Calculated properties

Al2SiS (#122) | G0W0 from r2SCAN | theoretical minimum direct band gap (G0W0+SOC) 2.39 eV | theoretical G₀W₀+SOC gap difference Eg(direct) − Eg(fundamental) 0.41 eV